First-principles data

Q: What does transition-state theory on HSE06-D3(BJ)//r2SCAN+rVV10 give for the reaction [C5H13O2Si]* + Ru(chd)(CO)3 → [C5H13O2Si]Ru(chd)(CO)2* + CO (Ru(chd)(CO)3 = tricarbonyl(1,3-cyclohexadiene)ruthenium) at a full inhibitor layer of trimethoxy(propyl)silane (bound by Si(nPr)(OMe)3 + H* → SiC5H13O2* + CH4O; 2.8 per nm²) on amorphous SiO2 with 4.1 OH per nm² (1.45 nm² cell, gas at 10 Pa) (remark: not checked against measurements; an unconfirmed saddle; one patch of a glass that a learned potential made; the slab has a lower form; with estimated vibrations)?
A: The log10(r_net / s⁻¹) per site at 150 °C, competing reactions neglected is -18.3, the log10(r_net / s⁻¹) per site at 250 °C, competing reactions neglected is -14.9 and the log10(r_net / s⁻¹) per site at 350 °C, competing reactions neglected is -12.5.

Task: estimate the transition-state theory on rev-vdW-DF2//r2SCAN+rVV10 result for the reaction [S]* + Mo(C6H6)2 → [S]Mo(C6H6)* + C6H6 at a full inhibitor layer of butanethiol (bound by BuSH → C4H9* + S* + ½ H2; 2.7 per nm²) on clean W(110) (1.48 nm² slab cell, gas phase at 10 Pa) (remark: not checked against measurements; a structure isn't fully relaxed; an unconfirmed saddle; with estimated vibrations).
Answer: log10(r_net / s⁻¹) per site at 150 °C, competing reactions neglected -19.1, log10(r_net / s⁻¹) per site at 250 °C, competing reactions neglected -15.6 and log10(r_net / s⁻¹) per site at 350 °C, competing reactions neglected -13.2

Task: estimate the transition-state theory on optB88-vdW//r2SCAN+rVV10 result for the reaction PhPO3H2 → C6H6O3P* + H* (by O-H scission; PhPO3H2 = phenylphosphonic acid) on amorphous HfO2 with 6.7 OH/nm² (1.19 nm² slab cell, gas phase at 10 Pa) (remark: r2SCAN+rVV10 missed its lab check on sticking probabilities; no saddle was found; one patch of a glass that a learned potential made; the product can fall back, so it assumes a further step that takes 1 s).
Answer: log10(r_net / s⁻¹) per site at 150 °C, competing reactions neglected 4.3, log10(r_net / s⁻¹) per site at 250 °C, competing reactions neglected 4.3, log10(r_net / s⁻¹) per site at 350 °C, competing reactions neglected 2.8 and log10(r_net / s⁻¹) per site at 450 °C, competing reactions neglected 0.2

Task: estimate the transition-state theory on rev-vdW-DF2//r2SCAN+rVV10 result for the reaction [C4H10O3P]H* + Ru(EtCp)(dmpd) → [C4H10O3P]Ru(EtCp)* + Hdmpd (Ru(EtCp)(dmpd) = (2,4-dimethylpentadienyl)(ethylcyclopentadienyl)ruthenium) at a full inhibitor layer of butylphosphonic acid (bound by BuPO3H2 → PC4H10O3* + ½ H2; 5.7 per nm²) on clean Ru(0001) (1.57 nm² slab cell, gas phase at 10 Pa) (remark: not checked against measurements; from a constrained structure, not a true saddle; the final products' energy is unknown; the reference layer relaxed to a lower form; with estimated vibrations).
Answer: log10(r_net / s⁻¹) per site at 150 °C, competing reactions neglected -80.1, log10(r_net / s⁻¹) per site at 250 °C, competing reactions neglected -65.0 and log10(r_net / s⁻¹) per site at 350 °C, competing reactions neglected -54.7

Q: What does transition-state theory on optB88-vdW//r2SCAN+rVV10 give for the reaction AlMe3 → AlMe2* + Me* (AlMe3 = trimethylaluminium) at a full inhibitor layer of bis(dimethylamino)dimethylsilane (bound by SiMe2(NMe2)2 + H* → SiC4H12N* + C2H7N; 1.8 per nm²), less one molecule per cell, on amorphous Al2O3 with 7.2 OH/nm² (1.11 nm² slab cell, gas phase at 10 Pa) (remark: not checked against measurements; one patch of a glass that a learned potential made; the product can fall back, so it assumes a further step that takes 1 s; the slab has a lower form; with estimated vibrations)?
A: The log10(r_net / s⁻¹) per site at 150 °C, competing reactions neglected is 1.3, the log10(r_net / s⁻¹) per site at 250 °C, competing reactions neglected is 1.0 and the log10(r_net / s⁻¹) per site at 350 °C, competing reactions neglected is -0.5.

Task: estimate the transition-state theory on rev-vdW-DF2//r2SCAN+rVV10 result for the reaction O-H* + Ru(C6H6)(chd) → O-Ru(C6H6)(chd·H)* (Ru(C6H6)(chd) = (benzene)(1,3-cyclohexadiene)ruthenium) on amorphous TiO2 with 4.1 OH/nm² (1.46 nm² slab cell, gas phase at 10 Pa) (remark: this method missed its lab check on sticking probabilities; a lower path may exist; one patch of a glass that a learned potential made; the product can fall back, so it assumes a further step that takes 1 s).
Answer: log10(r_net / s⁻¹) per site at 150 °C, competing reactions neglected -2.1, log10(r_net / s⁻¹) per site at 250 °C, competing reactions neglected -4.7, log10(r_net / s⁻¹) per site at 350 °C, competing reactions neglected -6.4 and log10(r_net / s⁻¹) per site at 450 °C, competing reactions neglected -7.7

Task: estimate the transition-state theory on r2SCAN+rVV10 result for the reaction O-[C4H12NSi]* + MoO2Cl2 → O-MoOCl2(O[C4H12NSi])* at a full inhibitor layer of bis(dimethylamino)dimethylsilane (bound by SiMe2(NMe2)2 + H* → SiC4H12N* + C2H7N; 2.0 per nm²) on beta-Si3N4 (0001) with 6.0 OH and 6.0 NH groups per nm² (1.50 nm² slab cell, gas phase at 10 Pa) (remark: not checked against measurements; from a constrained structure, not a true saddle; the slab has a lower form; with estimated vibrations).
Answer: log10(r_net / s⁻¹) per site at 250 °C, competing reactions neglected -18.8, log10(r_net / s⁻¹) per site at 400 °C, competing reactions neglected -15.0 and log10(r_net / s⁻¹) per site at 550 °C, competing reactions neglected -12.6

Q: What does transition-state theory on optB88-vdW//r2SCAN+rVV10 give for the reaction MoO2Cl2 → MoO2Cl* + Cl* at a full inhibitor layer of acetic acid (bound by AcOH → C2H3O* + O* + ½ H2; 3.9 per nm²), less one molecule per cell, on bare Mo(110) (1.54 nm² cell, gas at 10 Pa) (remark: not checked against measurements; the product can fall back, so it assumes a further step that takes 1 s; with estimated vibrations)?
A: The log10(r_net / s⁻¹) per site at 250 °C, competing reactions neglected is 4.2, the log10(r_net / s⁻¹) per site at 400 °C, competing reactions neglected is 4.0 and the log10(r_net / s⁻¹) per site at 550 °C, competing reactions neglected is 3.0.